At the DFT (LDA) level, a Se dopant on a S site (next to 5 Cd and 1 Sn) in Cd₃SnS₄ (P4/mmm, #123) (1/16 substitution) shows a density of states within about 0.4 eV of the Fermi energy of 0.145 states/eV per atom.
At the MGGAC level, a Fe dopant on a Ni site (site 2 of 3) in Co₃Pd₂Ni₃ (P3m1, #156) (8.33% Fe-doped) shows a density of states within about 0.4 eV of the Fermi energy of 0.845 states/eV per atom, a spin polarization near EF of -66.36 %, a total magnetic moment per cell of 36.77 μB and a largest single-site spin moment (m_max) of 3.199 μB.
At the r2SCAN+SOC level, TiPt₆Ga (P4/mmm, #123) shows a density of states within about 0.4 eV of the Fermi energy of 0.467 states/eV per atom.
According to optB88-vdW, hexagonal Cu₃P has a density of states within about 0.4 eV of the Fermi energy of 0.153 states/eV per atom.
At the DFT-r2SCAN level, Zn substituting for Pt (next to 8 Pt and 4 Rh) in Rh3Pt5 (I4/mmm) (20% Zn) shows a density of states within about 0.4 eV of the Fermi energy of 1.031 states/eV per atom.
According to DFT-r2SCAN, a Ni dopant on a Cu site in Pd₂CuAs (Fm-3m, #225) (1/8 substitution) has a density of states within about 0.4 eV of the Fermi energy of 0.427 states/eV per atom.
According to r2SCAN+SOC, ScNb₂Rh₉ (P4/mmm, #123) has a density of states within about 0.4 eV of the Fermi energy of 0.760 states/eV per atom.
At the MVS level, IrNi₃Cu₂ (P-3m1, #164) shows a density of states within about 0.4 eV of the Fermi energy of 0.894 states/eV per atom and a spin polarization near EF of -62.13 %.
According to HSE12, a Ge dopant on an Al site (9-fold site) in Ti₆Rh₇Al₁₆ (Fm-3m, #225) (1/16 substitution) has a density of states within about 0.4 eV of the Fermi energy of 0.294 states/eV per atom.
According to vdW-DF3-opt2, Hf₅In (P4/mmm, #123) has a density of states within about 0.4 eV of the Fermi energy of 1.108 states/eV per atom.
At the HSE12 level, Ag₃Al₅ (P3m1, #156) shows a density of states within about 0.4 eV of the Fermi energy of 0.276 states/eV per atom.
At the rSCAN level, Ca₅Ge₃ (I4/mcm, #140) shows a density of states within about 0.4 eV of the Fermi energy of 0.485 states/eV per atom.